Computed values

| compound | system | functional | remark | ¹⁷O NMR quadrupolar coupling parameter C_Q [MHz] | ηQ |
|---|---|---|---|---|---|
| amorphous gallium zinc oxide with an atomic Ga:Zn ratio of 2:1 | O atom (bonded to 3 Ga; 3.49 Å from the defect) at interstitial H (charge +1; as a hydroxyl; nearest metals Zn at 2.4 Å, Ga at 2.4 Å, Ga at 2.5 Å, Zn at 2.6 Å and Ga at 2.7 Å) | DFT (r2SCAN) | such values missed their lab check; a learned potential made the glass | 3.58 | 0.01 |